{"formula": "amorphous InGaZnO_x (In/Ga/Zn molar ratio 2/1/1)", "case": "O atom (bonded to 3 In and 1 Ga; 3.00 Å from the defect) at an O vacancy holding two H (charge 0; as two H on metals; the missing O was bonded to 1 In, 1 Ga and 2 Zn; nearest metals In at 1.9 Å, Ga at 2.0 Å, Zn at 2.1 Å, Zn at 2.2 Å and Zn at 3.6 Å)", "xc": "r2SCAN meta-GGA", "remark": "such values missed their lab check; a learned potential made the glass; the sign means little, as η is near 1", "¹⁷O NMR quadrupolar coupling parameter C_Q [MHz]": -2.69, "EFG asymmetry parameter η": 0.95}
{"formula": "a-SiO2 (4.1 OH/nm²)", "case": "reaction O-H* + AlEt3 → O-AlEt2* + C2H6 (AlEt3 = triethylaluminium) at a full inhibitor layer of (dimethylamino)trimethylsilane (bound by SiMe3(NMe2) + H* → SiC3H9* + C2H7N; 2.8 per nm²), less one molecule per cell,, in-plane cell area 1.45 nm², pressure of the gas 10 Pa", "xc": "transition-state theory on optB88-vdW//r²SCAN+rVV10", "remark": "not checked against measurements; one patch of a glass that a learned potential made; the slab has a lower form; with estimated vibrations", "Arrhenius parameter E_a for the rate constant from the adsorbed state at 250 °C [eV]": 0.67, "log10(k/s⁻¹) from the adsorbed state at 250 °C": 6.6, "common logarithm of the rate coefficient for the reverse process (per second) at 250 °C": -11.7, "Arrhenius-form activation energy for release of the gaseous product from the surface at 250 °C [eV]": 0.32, "decadic logarithm of the rate constant for release of the gaseous product from the surface in s⁻¹ at 250 °C": 11.5, "log10 of the reactive sticking coefficient at 250 °C": -1.7}